Compound	Space group	System	experiment	Method	Result
Pb8Zr5Ti3O24	Pm	-	-	HSE	mean atomic volume 13.9 Å^3/atom
scheelite-type WPbO$_4$	I4$_1$/a	-	density = 8.28 g/cm³ (tetragonal)	r²SCAN	calculated density 8.36 g/cm3; E$_{hull}$ (compound itself excluded from the hull) -66 meV per atom; E$_{coh}$ per atom 5.78 eV atom⁻¹
monoclinic Pd$_{14}$MnLiS$_{16}$	Cm	(011) surface plane	-	r²SCAN	surface energy γ 0.90 J/m^2
orthorhombic Al$_3$GaSb$_2$As$_2$	Pmn2$_1$	-	-	r2SCAN+rVV10	mean atomic volume 25.7 Å^3/atom
WTc3	P63/mmc	-	-	r²SCAN	mean atomic volume 14.7 Å^3/atom
tetragonal Bi$_2$Pb$_2$O$_4$Se	I4/mmm	(001) surface plane	-	r2SCAN+rVV10	ionization energy 3.71 eV
monoclinic SnInNaTeSe$_6$	C2	-	-	r²SCAN	optical dielectric constant calculated with r2SCAN 9.01
cubic Ta$_2$Ru$_2$LaBa$_3$O$_{12}$	Pn$\bar{3}$m	neutral O vacancy (VO), O-rich growth conditions	-	r²SCAN	energy of formation 5.14 eV
orthorhombic GeS	Ama2	H interstitial (H$_{\mathrm{i}}$)	-	the study of a defect (r2SCAN+rVV10, against HSE06's band edges)	defect formation energy at mid-gap under the most favorable growth conditions 0.96 eV
orthorhombic Bi$_2$InHgCs$_2$	Ibam	-	-	r2SCAN+rVV10	Wulff-averaged surface energy 0.26 J/m^2; percentage of total facet area from the dominant form in the equilibrium morphology 50 %; equilibrium morphology flatness 1.99; particle elongation (Gibbs–Wulff construction) 1.15; particle sphericity from the Wulff construction 0.82; formation energy at a particle size of 5 nm -0.339 eV atom⁻¹
orthorhombic TaCaNa$_2$As$_3$	Pnma	-	-	a learned potential, on slabs that it relaxed and DFT didn't	Wulff-averaged surface energy from slabs optimized by a machine learning interatomic potential without DFT relaxation 0.52 J/m^2; fractional contribution of the dominant facet family to the Wulff surface area, using MLFF-relaxed rather than DFT-relaxed slabs 47 %; flatness of the equilibrium crystal shape from slabs relaxed with a machine-learning potential rather than DFT 1.49; Wulff shape elongation (MLIP-relaxed slabs, no DFT relaxation) 1.63; ECS sphericity from MLFF-relaxed slabs without DFT relaxation 0.84
BiInSe3	R3m	-	-	r2SCAN+rVV10	mean atomic volume 27.2 Å^3/atom